| crystal | symmetry | case | method | remark | workfunction [eV] |
|---|---|---|---|---|---|
| ordered BiSbS1.5Te1.5 | - | neutral Bi vacancy (V_Bi) in a sheet, supercell size: 20 atoms | optB86b-vdW | doubtful | 5.5 |
| (100)-oriented TaNb2Si2 surface | P4/mbm, #127 | d_slab = 6.7 Å | MS-B86bl | - | 4.1 |
| (11-20)-oriented CuO2Br surface | R-3m, #166 | d_slab = 9.4 Å | HISS | doubtful | 6.1 |
| SnAsTe3 | R3m, #160 | nanosheet, 1 ML | vdW-DF2 | - | 5.2 |